Calculations on a N_{O} center in cubic Y₂O₃ (charge +2, spin 1/2, about C1 symmetry, nucleus: Y with 6 O at 2.16 to 2.56 Å, 3.43 Å from the atom with the most spin, mean of 2 alike) with HSE (remark: the isotropic part lacks core polarization) yield a ⁸⁹Y principal hyperfine coupling constant (smallest in magnitude) of -3.69 MHz, a ⁸⁹Y principal hyperfine coupling constant (intermediate in magnitude) of -3.72 MHz and an yttrium-89 principal hyperfine coupling of greatest magnitude of -5.99 MHz.

With HSE, we obtain for an Y_{Al} center in alpha-Al₂O₃ (space group R-3c) (charge +1, spin 1/2, about C1 symmetry, nucleus: Y with 8 O at 2.06 to 3.07 Å, part of the defect, 4.19 Å from the atom with the most spin) (remark: the isotropic part lacks core polarization) a ⁸⁹Y principal hyperfine coupling constant (smallest in magnitude) of -5.27 MHz, a ⁸⁹Y principal hyperfine coupling constant (intermediate in magnitude) of -5.31 MHz and an yttrium-89 principal hyperfine coupling of greatest magnitude of -14.3 MHz.